Calculated properties

Task: estimate the HSEsol result for a (100) slab of YWN3 (Ama2) (t_film = 5.6 Å).
Answer: ionization energy 4.92 eV

Task: estimate the rev-vdW-DF2 result for Br substituting for Cl in a sheet of Y2GeCl2 (1 in 14) (remark: doubtful: it includes the strain energy of another functional's geometry).
Answer: substitution energy 0.35 eV

Q: What does rev-vdW-DF2 give for a (110) slab of ThSi2-type YSi2 (t_film = 8.3 Å) (remark: doubtful: it includes the strain energy of another functional's geometry)?
A: The surface energy is 0.92 J/m2.

Task: estimate the HSE06 result for a (110) slab of CuAsTe3 (Cmc21) (t_film = 12.4 Å).
Answer: ionization energy 4.71 eV